First-principles data

formula	space group	case	method	remark	result
pre-reaction complex of the gas-phase ligand exchange Ti(CH3)Cl3 + AlH(CH3)2 → TiH(CH3)Cl2 + Al(CH3)2Cl	-	in the singlet electronic state	PBE0-D3(BJ)//ωB97X-D3(BJ)	not checked against measurements	enthalpy minus the summed enthalpies of the isolated reactants, all at 298 K -57.9 kJ/mol
O-vacancy–2H complex near the interface of a SiO2 overlayer on the polar Al0.25Ga0.75N faces	-	1.0 Å into amorphous SiO2 from interface 1 (metal-polar Al0.25Ga0.75N(0001)/SiO2)	r2SCAN	one site in one model; includes a wider rearrangement of the stack; not checked against measurements	binding energy (positive if bound) relative to 2 separate atoms of interstitial H 3.8 Å into the amorphous SiO2 (Fermi level at mid-gap of Al0.25Ga0.75N) -0.68 eV
hydroxylated α-cristobalite SiO2(101) with 4.9 single silanols per nm²	-	reaction O-BEt2* + O3 → O-BEt(OOOEt)* (oxidant's insertion; following O-H* + BEt3 → O-BEt2* + C2H6; the grafted B is bonded to one O of the surface), 1.63 nm² surface cell	rev-vdW-DF2//r²SCAN+rVV10	not checked against measurements	reaction energy from separated reactants to product -3.35 eV
CdTe (F-43m) at a substitutional Br doping level of 9.0×10²⁰ cm⁻³ (Te-site dopant fraction x = 6.25%)	-	ordered doping with neutral centers, lattice parameters constrained to undoped r2SCAN+rVV10 values, excluding spin-orbit coupling	HSE06 on r²SCAN geometries	not checked against measurements	M_rms·V_cell for dopant scattering of electrons (q = 0.96 Å⁻¹, states 1.06 eV from Ec) 84 eV Å³
O-vacancy defect near the interface of an amorphous La2O3 film on amorphous SiO2	-	0.1 Å from interface 2 in a-SiO2, coordinated by 2 La and 1 Si	HISS	one site in one model; shallow levels aren't counted; a nearby site is lower; a lower state of another sort isn't counted; includes a wider rearrangement of the stack	lowest-formation-energy charge state with the Fermi level at the valence band edge of amorphous La2O3 2 e; defect charge state with the Fermi level at the conduction band edge of amorphous La2O3 0.00 e
cleavage of the Si–N bond of the silicon nitride cluster model Si(OH)3-NHSiH3 by H3PO4 in aqueous solution	-	explicit solvation by 6 further H2O, 1 mol dm⁻³ etchant, by an associative mechanism	PBE0-D3(BJ)/SMD//B3LYP-D4	this method missed its lab check	relative Gibbs energy of the pre-reactive complex (25 °C, separated reactants as zero) 11.7 kJ/mol; first transition-state free energy referenced to the reactants at infinite separation (silicon–oxygen bond formation, 25 °C) 38.4 kJ/mol; ΔG(INT) vs. separated reactants (adduct, 25 °C) 4.5 kJ/mol; Gibbs free energy of TS2 (Si–N bond cleavage) relative to the separated reactants at 25 °C 29.9 kJ/mol; Gibbs free energy change from the separated reactants to the product complex at 25 °C -29.7 kJ/mol
amorphous In-Zn-O with In:Zn = 5:1	-	In atom (bonded to 6 O at 2.10 to 2.33 Å), no defects, quench #7	LAK on r²SCAN geometries	such values missed their lab check, which had only other elements; a learned potential made the glass	¹¹⁵In nuclear quadrupole coupling constant (C_Q) -164 MHz
a-In–Ga–Zn–O with cation ratio In:Ga:Zn = 4:1:1	-	In atom (with a share of the trapped electrons; neighbours O at 2.12, 2.15 and 2.21 Å; nearest metal In at 2.99 Å; 1.71 Å from the defect) at an O vacancy with one H 4.0 Å away (charge -1; as H on metal; the missing O was bonded to 4 In; the metals nearest to the vacant site are In at 1.7 Å, In at 1.9 Å, In at 2.0 Å, Zn at 3.7 Å and Ga at 3.8 Å)	HSE06 ΔSCF on r²SCAN geometries	not checked against measurements; a learned potential made the glass; metals trap two of the electrons, and in HSE06 such forms are almost never as stable as charge +1; without the cell's charged background, about 0.2 eV higher per unit of positive charge	In 3d core-level binding energy shift relative to the In average in the defect-free film -0.18 eV
amorphous In-Zn-O with In:Zn = 1:2	-	O atom (bonded to 2 In and 2 Zn; 2.96 Å from the defect) at an O vacancy holding two H (charge +2; as one H on metal and a hydroxyl; the missing O was bonded to 2 In and 2 Zn; nearest metals In at 2.1 Å, Zn at 2.1 Å, Zn at 2.4 Å, In at 2.8 Å and Zn at 3.0 Å)	r2SCAN	not checked against measurements; a learned potential made the glass; without the cell's charged background, about 0.2 eV higher per unit of positive charge; with the core hole its sign may differ	O 1s binding energy shift in the initial-state approximation, relative to the O mean in the pristine film 0.33 eV; initial-state oxygen 1s core-electron binding energy minus that of the same atom without the defect 0.12 eV
Ga_As centre near the interface of Al2O3-capped In0.5Ga0.5As(110)	-	5.1 Å into the In0.5Ga0.5As from interface 1, the upper (110) face of In0.5Ga0.5As against Al2O3, site bonded to 2 Ga + 2 In	TASK	one site in one model; the same calculation in HSE06 missed its lab check	0/-1 CTL relative to the In0.5Ga0.5As VBM 0.18 eV; -1/-2 CTL relative to the In0.5Ga0.5As VBM 0.60 eV
O-vacancy defect near the SiO2–4H-SiC(1-100) interface	-	within a-SiO2, 2.0 Å beyond interface 1, first shell of 2 Si	HISS	one site in one model; shallow levels aren't counted; a nearby site is lower; a lower state of another sort isn't counted	charge state stable throughout the bandgap of 4H-SiC 0.00 e
bare Ni(111)	-	Mo atom (in ClMoO2; bonded to 2 O and Cl, and to Ni of the surface) of reacted MoO2Cl2 (split into ClMoO2 (on Ni) and Cl (on Ni)), coverage 1.20 per nm²	PBEsol ΔSCF on r²SCAN+rVV10 geometries	not checked against measurements; other products may be lower; less sure for a transition metal in a compound	work-function-corrected Mo 3d5/2 BE shift (adsorbate-free surface Φ added) relative to Mo coordinated by 2 O and 2 Cl in gas-phase MoO2Cl2 -4.55 eV
polar orthorhombic (Pca21) HfO2 with Er on 6.25% of the cation sites and compensating vacancies on 1.56% of the O sites	-	(111) film at 0% biaxial strain, one quasi-random Hf30Er2O63 cell, uniform polarization reversal through the tetragonal structure	HSE06 on r²SCAN+rVV10 geometries	not checked against measurements	ferroelectric switching barrier 65.1 meV per formula unit
reaction Ru(EtCp)2* → Ru(EtCp)* + (EtCp)* on Al-terminated RuAl(100) precovered with 2.5 CH3 per nm²	-	surface cell area 1.61 nm²	harmonic transition-state theory on rev-vdW-DF2	this method missed its lab check on clean surfaces' barriers; the saddle has no imaginary mode on a rigid slab; DFT didn't follow the whole path; may be too fast, as any rise to the separated fragments isn't counted	lg(k_fwd/s⁻¹) at 200 °C -11.4; lg(k_fwd/s⁻¹) at 300 °C -7.3; lg(k_fwd/s⁻¹) at 400 °C -4.4; log10 γ (reaction probability per gas-phase collision with the surface, no blocking by the layer, 300 °C) -16.0
LuCu2	Imma, orthorhombic	-	TASK	not checked against measurements	G/A (ballistic) across (111) 0.745 ×10¹⁵ S/m²; orientation-averaged ballistic conductance per unit area 0.671 ×10¹⁵ S/m²
monoclinic HfO2	P21/c	N on O's site next to Ti on Hf's site, charge -1, on the O site with 4 Hf at 2.14 to 2.25 Å, atom: Ti with 1 N at 1.94 Å and 6 O at 1.96 to 2.35 Å, part of the defect	r²SCAN ΔSCF	such values missed their lab check, which had only other elements	Ti 2p XPS chemical shift vs. Ti on the Hf site (q = 0) -0.96 eV; initial-state component of the Ti 2p XPS chemical shift, referenced to titanium substituting for hafnium in the 0 charge state -0.85 eV; final-state component of the Ti 2p CLS (vs. Ti_Hf with q = 0) -0.11 eV
a-In–Ga–Zn–O with cation ratio In:Ga:Zn = 1:3:6	-	Zn atom (with a share of the trapped electrons; neighbours O at 1.95, 1.98 and 2.13 Å; nearest metal Zn at 2.42 Å; 4.72 Å from the defect) at interstitial H (charge -1; as a hydroxyl; nearest metals Zn at 2.6 Å, Zn at 2.7 Å, Zn at 2.9 Å, Ga at 3.0 Å and In at 3.2 Å)	r2SCAN	not checked against measurements; a learned potential made the glass; it may ionize in a larger cell; metals trap two of the electrons, and in HSE06 such forms are almost never as stable as charge +1; without the cell's charged background, about 0.2 eV higher per unit of positive charge; with the core hole its sign may differ	Zn 1s binding energy shift in the initial-state approximation, relative to the Zn mean in the pristine film 0.16 eV; initial-state zinc 1s core-electron binding energy minus that of the same atom without the defect 0.26 eV
amorphous In-Ga-Zn oxide (In:Ga:Zn = 2:1:2)	-	O atom (neighbours In at 2.02 Å (which has 5 O), In at 2.16 Å (5 O), In at 2.24 Å (4 O); 3.88 Å from the defect) at an O vacancy holding one H (charge -1; as H on metal; the missing O was bonded to 3 In and 1 Ga; nearest metals Ga at 1.8 Å, In at 2.2 Å, In at 2.4 Å, In at 2.5 Å and Ga at 3.4 Å)	LAK ΔSCF on r²SCAN geometries	not checked against measurements; a learned potential made the glass; it may ionize in a larger cell; metals trap two of the electrons, and in HSE06 such forms are almost never as stable as charge +1; without the cell's charged background, about 0.2 eV higher per unit of positive charge	O 1s core-level binding energy shift relative to the O average in the defect-free film -0.85 eV
a-BN with sp² hybridization	-	reaction B-N + H2S → B-SH + H-N of one molecule with one B-N bond, one site selected for a low-lying transition state and product, d(B–N) = 1.48 Å, ∠B–N–B = 102° and 143° involving this bond, attacked B with 3 N neighbors, leaving N with 3 B	r²SCAN+rVV10	the glass is a bond-switching model	calculated HOMO–LUMO gap at Γ of the initial molecule-free cell 2.60 eV; calculated zone-centre energy gap of the cell before the neighbouring molecule reacts 2.59 eV; calculated supercell band gap at Γ in the product state 2.69 eV
Si–O bond cleavage in Si(OSiH3)(OH)2-OSiH3 (a cluster model of SiO2) by H3PO4 together with H3O⁺ in aqueous solution	-	associative mechanism, 3 additional explicit waters, preformed etchant complex at 1 mol/L	ωB97M-V/SMD//B3LYP-D4	this method missed its lab check; in ωB97M-V/SMD it lies below a neighboring minimum, so is no barrier from that side	ΔG(TS3, Si–O cleavage) vs. separated reactants at 25 °C 72.4 kJ/mol
CaF2	Fm-3m	interstitial H, net spin 0 μB at charge +1 and 1 μB at charge 0	HISS	one charge is never the lowest (negative U); such values missed their lab check	E_rel (q = +1, from the q = 0 geometry) 6.48 eV
gas-phase dissociative electron attachment e⁻ + Co(acac)(C4H6) → Co(C4H6)⁻ + acac	-	acac: acetylacetonato, ligand: butadiene	PBE0-D3(BJ)//ωB97X-D3(BJ)	not checked against measurements; a ground state's spin is unsure	thermodynamic energy threshold E_thr at 0 K 3.81 eV
zircon-type ZrSiO4	-	nearest-neighbor P_Si–Y_Zr pair, charge +1, spin 1/2, about Cs symmetry, nucleus: O with 1 Si at 1.60 Å and 2 Zr at 2.15 to 2.30 Å, 2.67 Å from the atom with the most spin, mean of 2 alike	PBEsol on HSE06 geometries	the sign means little, as η is near 1	oxygen-17 quadrupole coupling constant (QCC) -1.84 MHz
vacuum-separated ZrO2 (-111) slab containing 6 cation layers and constructed from the monoclinic structure (space group P21/c)	-	2 H2O on each face, 1 Sr_Zr + 1 V_O per 44 Å² cell, dopants in the surface cation layer	PBEsol on r²SCAN+rVV10 geometries	not checked against measurements; includes a lasting rearrangement of the host; sensitive to the arrangement of H	change in the vacuum level difference across the slab relative to the undoped slab (surface closer to the dopants minus surface farther away) -0.84 eV
a-In–Ga–Zn–O with cation ratio In:Ga:Zn = 2:3:1	-	Zn atom (bonded to 4 O at 1.96 to 2.09 Å), no defects, quench #7	r²SCAN with semicore states	such values missed their lab check; a learned potential made the glass	⁶⁷Zn quadrupole coupling C_Q (eQV_zz/h) 10.7 MHz
gaseous Si(NMe2)2(OiPr)	-	name: bis(dimethylamido)(isopropoxo)silicon	binary-encounter-Bethe (BEB) theory on G0W0 levels//ωB97X-D3(BJ)	not checked against measurements	incident electron energy at maximum ionization cross section 74 eV
amorphous Si4O5N2	-	one Xe atom, at one cell's bottleneck, in a ring of 8 Si, 1 N and 7 O atoms, centred 1.84 Å from the nearest atom of the undisturbed glass, closest contact Xe to O 2.61 Å	r²SCAN on r²SCAN+rVV10 geometries	not checked against measurements; a learned potential made the glass	permeation barrier (highest point on the lowest-barrier path through the glass, relative to the free gas) 5.44 eV; diffusion activation energy ED (maximum along the most favourable pathway through the glass, measured from the most stable site) 4.75 eV
interstitial H near the interface of amorphous HfO2 on monolayer WS2	-	5.6 Å into the amorphous HfO2 from interface 2, bonded to 1 O at charge +1, bonded to 3 Hf at charge -1	HISS	one site in one model; one charge is only metastable; its depth differs with its charge; the same calculation in HSE06 missed its lab check	Fermi level at the +1/-1 charge-state crossover, relative to the monolayer WS2 VBM 2.82 eV
hydrolytic Si–N scission by the acid H3O⁺(aq) in a Si(NHSiH3)2(NH2)-NHSiH3 cluster representing silicon nitride	-	explicit solvation by 3 further H2O, 1 mol dm⁻³ etchant, by an associative mechanism	ωB97M-V/C-PCM//B3LYP-D4	this method missed its lab check	ΔG(separated reactants → adduct IM3) at 25 °C -19.2 kJ/mol; G(INT4, adduct) − G(separated reactants) at 25 °C -27.2 kJ/mol
the reaction Ir(EtCp)(chd)(g) + 3/4 O2(g) → Ir(s) + cyclo[C(CHCH3)CHCHCHCH](g) + C6H6(g) + 3/2 H2O(g)	-	chd: 1,3-cyclohexadiene	CCSD(T) with measured sublimation enthalpies	-	reaction enthalpy at 298 K -2.82 eV
a-In–Ga–Zn–O with cation ratio In:Ga:Zn = 2:1:3	-	In atom (bonded to 6 O; to 5 O without the defect; 3.64 Å from the defect) at interstitial H (charge -1; as a hydroxyl; nearest metals Zn at 2.5 Å, Ga at 2.7 Å, Zn at 2.7 Å, In at 2.9 Å and In at 2.9 Å)	LAK on r²SCAN geometries	such values missed their lab check, which had only other elements; a learned potential made the glass; it may ionize in a larger cell; metals trap two of the electrons, and in HSE06 such forms are almost never as stable as charge +1; includes a lasting rearrangement of the glass	¹¹⁵In nuclear quadrupole coupling constant (C_Q) -169 MHz
gaseous Zr(OEt)4	-	name: tetraethoxozirconium	binary-encounter-Bethe (BEB) theory on G0W0 levels//ωB97X-D3(BJ)	not checked against measurements	ionization rate constant Kiz for Maxwellian electrons at Te = 2 eV 7.5e-16 m³/s; ionization rate constant Kiz for Maxwellian electrons at Te = 3 eV 6.4e-15 m³/s; ionization rate constant Kiz for Maxwellian electrons at Te = 5 eV 4.4e-14 m³/s; ionization rate constant Kiz for Maxwellian electrons at Te = 10 eV 2.4e-13 m³/s